DFT results

compound & space group & functional & optical absorption per unit volume of a small spherical particle in water between 400 and 700 nm [μm²/μm³] & optical absorption per unit volume of a small spherical particle in water between 700 and 1350 nm [μm²/μm³] \\
\hline
Mo2AlC & R3m & r2SCAN & 14 & 4.4 \\
AsNb3Te3 & P6_3/m & r2SCAN & 12 & 6.5 \\
CaLa2HfAs4 & P2/m & r2SCAN+rVV10 & 12 & 4.9 \\
Ag3Ga2Al2 & C2/m & r2SCAN & 10 & 4.2 \\
Nb8Pt & I4/mmm & r2SCAN & 12 & 2.9 \\
ScMn2BC & Cmcm & r2SCAN & 13 & 4.7 \\
CaIn6Sn & P4/mmm & r2SCAN & 6.6 & 1.5 \\
As2LaNi2Sr & P-3m1 & r2SCAN & 20 & 8.8 \\
Y4SbPTe2 & P2/m & r2SCAN+rVV10 & 12 & 14 \\
Cu5Ga2Zn & I4/mmm & r2SCAN & 15 & 3.6 \\
As3GeLa2Pt4 & P-4m2 & r2SCAN & 16 & 7.8 \\
Bi3Rh6SiSr & P-6m2 & r2SCAN & 15 & 4.6 \\